Compound, Symmetry, System, Functional, Remark, Result
Si(001)/SiO2/HfO2 structure with aluminum incorporated in the gate dielectric, -, Si atom (bonded to 3 Si at 2.35 to 2.39 Å; 0.0 Å from the defect's centre; 0.3 Å into the Si from the Si/SiO2 interface at the channel's upper face) at a Si dangling bond (backed by three Si) (charge -1; 0.3 Å into the Si from the Si/SiO2 interface at the channel's upper face) in a stack, r²SCAN ΔSCF on HSE06 geometries, atoms' shifts narrowly missed their lab check; one small model of the interface; the frozen core made Si's shifts 12% too large in test molecules, ΔEB(Si 2p) relative to the same atom in the defect-free system -1.44 eV
α-cristobalite SiO2(101) slab with single (Q3) silanols at a coverage of 4.9 nm⁻², -, "N atom (in C8H21HfN2O2; bonded to 2 C and Hf; one of 2 alike) of the adsorbed product of the step O-Hf(NEtMe)3* + glycol → O-Hf(NEtMe)2(OCH2CH2OH)* + HNEtMe (earlier: Hf(NEtMe)4 binds at O-H and loses NEtMe as HNEtMe), coverage 0.61 per nm²", PBEsol ΔSCF on r²SCAN+rVV10 geometries, not checked against measurements; the product may have lower forms, N 1s BE shift with respect to N attached to 2 C and one Hf in gas-phase tetrakis(ethylmethylamino)hafnium 0.24 eV
amorphous indium gallium zinc oxide with an atomic ratio of In:Ga:Zn = 5:1:6, -, "O atom (bonded to 1 In, 1 Ga and 1 Zn; 3.06 Å from the defect) at an O vacancy (charge 0; the missing O was bonded to 2 In and 2 Zn; nearest metals Zn at 1.7 Å, In at 1.8 Å, In at 2.0 Å, Zn at 2.4 Å and Zn at 3.1 Å)", LAK on r²SCAN geometries, "such values missed their lab check; a learned potential made the glass; the sign means little, as η is near 1", ¹⁷O quadrupole coupling constant (C_Q) -3.46 MHz
CHC(ads) on hex. MoSi2(10-11) (Si-term.), -, -, rev-vdW-DF2, -, "shortest interfacial C–Si bond, adsorbate C to surface Si 1.85 Å; shortest interfacial C–Mo bond, adsorbate C to surface Mo 2.29 Å; C-C bond length of the adsorbed species 1.41 Å; C–H bond distance in the adsorbate 1.10 Å"
gaseous tris(isopropylcyclopentadienyl)lanthanum (La(iPrCp)3), -, "C atom (bonded to H and 3 C; one of 3 alike), isolated molecule", r²SCAN+rVV10, -, d(C–H) 1.10 Å; lower end of the C–C bond-length range 1.51 Å; d_max(C–C) 1.53 Å
reaction Cu(iPr-amd)* + O* → Cu(CH3CH(CH3)NC(CH3)NC(CH3)CH3)* + OH* on Cu(111), -, "iPr-amd: N,N'-diisopropylacetamidinate", rev-vdW-DF2, this method missed its lab check, ΔE‡ from the separately adsorbed reactants 0.70 eV
amorphous indium gallium zinc oxide with an atomic ratio of In:Ga:Zn = 2:1:2, -, "O atom (neighbours In at 2.07 Å (which has 5 O), In at 2.13 Å (5 O), In at 2.15 Å (5 O), Zn at 2.20 Å (4 O)), defect-free, quenched sample 3, 1 eV broadening, energy scale calibrated to ZnO's measured peak", r²SCAN with a full core hole, such values missed their lab check; a learned potential made the glass, O K-edge absorption threshold (taken at a cross-section of 0.25 Mb) 531.59 eV; O K-edge XAS centroid (528–548 eV) 538.40 eV; energy position of peak 1 of 3 in the O K-edge X-ray absorption near-edge structure 533.2 eV; energy of the 2nd of 3 maxima in the oxygen K-edge X-ray absorption spectrum 538.6 eV; energy position of peak 3 of 3 in the O K-edge absorption spectrum 541.6 eV
intermetallic Cd3In, #221, -, PBEsol + Boltzmann transport with electron-phonon scattering, the same calculation in r2SCAN missed its lab check on Hall coefficients for a constant mean free path; the lattice has imaginary phonons at 295 K in one or more functionals; may not be converged, ordinary Hall coefficient for ωcτ ≪ 1 at 295 K (RH < 0 for electrons) -0.073 ×10⁻¹⁰ m³/C; phonon-limited μH(295 K) 0.92 cm²/(V s)
amorphous Al2O3 with 7.2×10¹⁴ OH/cm², -, "reaction O-H* + MoO2Cl2 → O-MoO2Cl* + HCl at a full inhibitor layer of isopropanol (bound by iPrOH + OH* → C3H7O* + H2O; 3.6 per nm²), 1.11 nm² cell", r²SCAN+rVV10, one patch of a glass that a learned potential made; the slab has a lower form, Bader charge of the reacting O atom at the transition state -1.50 e; Bader charge of the reacting H atom at the transition state 0.50 e; Bader charge of the reacting Mo atom at the transition state 2.57 e; Bader charge of the reacting Cl atom at the transition state -0.60 e
Na + Mo system (two neutral atoms in free space), -, "lowest electronic state found, relative to the separate atoms", scalar-relativistic LDA, not checked against measurements, interaction energy at a separation of 1.8 Å 3.439 eV; interaction energy at a separation of 2 Å 1.272 eV; interaction energy at a separation of 2.2 Å 0.079 eV; interaction energy at a separation of 2.4 Å -0.579 eV; interaction energy at a separation of 2.6 Å -0.908 eV
isolated slab with 8 metal-atom layers built from bulk P42/nmc HfO2 in the (001) orientation, -, "indexed on a 3.6 × 3.6 × 5.2 Å cell, with 2 × (O replaced by 2 F) on each face per 25 Å² cell", LDA on r²SCAN+rVV10 geometries, not checked against measurements, "bulk energy difference ΔE, parent phase minus monoclinic (P21/c) phase 114.6 meV per cation"
free-standing single layer of WSi2N4 with one Si atom missing, -, -, HSE06 hybrid DFT, "a shallow level, mostly set by the cell's size; depends on the cell's size; such values missed their lab check", charge-state transition level (0/-1) referenced to the VBM 0.18 eV; charge-state transition level (0/-1) under the CBM 2.46 eV; vacuum-referenced (0/-1) charge transition level -5.30 eV
InGaZnO4 in a low-density amorphous state at 5.24 g/cm³, -, "Ga atom (bonded to 4 O; 3.83 Å from the defect) at an O vacancy holding one H (charge -1; as H on metal; the missing O was bonded to 1 In, 1 Ga and 1 Zn; nearest metals Ga at 1.8 Å, Zn at 2.1 Å, In at 2.3 Å, Zn at 2.9 Å and Zn at 3.2 Å)", LAK on r²SCAN geometries, "such values missed their lab check; a learned potential made the glass; it may ionize in a larger cell; metals trap two of the electrons, and in HSE06 such forms are almost never as stable as charge +1", ⁷¹Ga C_Q 11.1 MHz
ordered Ga0.125Al0.875N, #8, "substitutional Ni on the Ga site (Ni_{Ga}), an ordered alloy, with the pure elements as reservoirs", HSE06 hybrid DFT, a hybrid suits this metal reservoir poorly; not checked against measurements, midgap formation energy 2.21 eV; stable charge state q at midgap EF -1 e; ΔEf(q = +1) with the Fermi energy at the VBM 2.52 eV; ΔEf(q = 0) with the Fermi energy at the VBM 2.66 eV; ΔEf(q = -1) with the Fermi energy at the VBM 4.82 eV; ΔEf(q = -2) with the Fermi energy at the VBM 9.63 eV
gaseous TaOF2, -, name: difluorooxotantalum, ωB97M-V//ωB97X-D3(BJ), -, Ta 6s contribution to the orbital occupied by the extra electron at the optimized anion geometry 49 %; Ta 5d contribution to the orbital occupied by the extra electron at the optimized anion geometry 48 %; root-mean-square orbital radius r_rms of the excess electron (relaxed anion) 1.8 Å
the reaction POF3* → PF2O* + F* on Ir(111), -, -, harmonic transition-state theory on optB88-vdW//rev-vdW-DF2, the same calculation in rev-vdW-DF2 missed its lab check on barriers, "log10 of the rate constant of the forward reaction in s⁻¹ at 200 °C 9.1; log10 of the rate constant of the forward reaction in s⁻¹ at 300 °C 9.8; log10 of the rate constant of the forward reaction in s⁻¹ at 400 °C 10.2; log10 of the reverse rate constant in s⁻¹ at 300 °C, per site at unit coverages 3.5; log10 γ at 300 °C, γ = reaction probability per gas-surface collision -3.8"